Simulation summary

Calculations on P63/mmc Ti2GaN(10-11) on I-42m Cu2CdSiTe4(001) with r²SCAN+rVV10 with HSE06 band edges (remark: this method failed a lab check: a barrier's change between two metals on one substrate) yield a φBn of 0.551 eV and a φBp of 0.589 eV.
With r²SCAN+rVV10, we obtain for Rh(001) on ZrO2(001) (baddeleyite structure) (remark: this method failed a lab check: a work of adhesion's change between two substrates) a W_sep of 1.78 J m⁻², an adhesion work (no more than twice the surface energy of the metal) of 1.78 J m⁻² and a contact angle θ of 115 deg.
Calculations on Ia-3 Pr2O3(110) on R-3 CaSnO3(10-14) with r²SCAN+rVV10 with HSE06 band edges (remark: 4f levels left out) yield a valence band offset Ev(Pr₂O₃) − Ev(CaSnO₃) of 0.864 eV and a conduction band offset Ec(Pr₂O₃) − Ec(CaSnO₃) of 1.11 eV.
Calculations on Na₂S₅(011) (Pnma) on top of CdP₂(100) (Pna2₁) with r²SCAN+rVV10 yield a W_sep of 0.292 J m⁻², a minimum interfacial distance of 2.71 Å and an interfacial dipole energy of -1.15 eV.